Nb6WRh (Pm-3), Mn_W, site fraction 1/4
functional: HSE06
average DOS within approximately ±0.4 eV of the Fermi level: 0.693 states/eV per atom